Task: estimate the r2SCAN result for a Ga atom (bonded to 4 O; 3.23 Å from the defect) at an O vacancy holding two H (charge 0; as two H on metals; the missing O was bonded to 3 In and 1 Zn; nearest metals In at 2.0 Å, Zn at 2.1 Å, In at 2.2 Å, In at 2.3 Å and Zn at 3.6 Å) in amorphous phase of In-Ga-Zn-O with 2:1:2 cation stoichiometry (remark: such values missed their lab check; a learned potential made the glass).
Answer: ⁷¹Ga quadrupole coupling C_Q (eQV_zz/h) -12.2 MHz and asymmetry parameter of the nuclear quadrupole interaction 0.55

Q: What does vdW-DF2 give for SiMe3(NMe2) adsorbed on Pt(111), with a quarter layer of O in fcc hollows (2×2) (coverage 0.94 per nm², intact) (remark: not checked against measurements)?
A: The E_ads (negative for stable adsorption) is -0.85 eV.